Calculated properties

At the rev-vdW-DF2 level, the reaction IrCl3* + Al* → IrCl2* + AlCl* on Ir(111) shows a Ir-Cl distance in the transition state (breaking bond) of 2.35 Å, a Cl-Al distance in the transition state (forming bond) of 3.25 Å, a magnitude of the transition state's imaginary frequency (rigid slab) of 43 cm-1 and a net Bader charge on the adsorbate in the transition state of 0.60 e.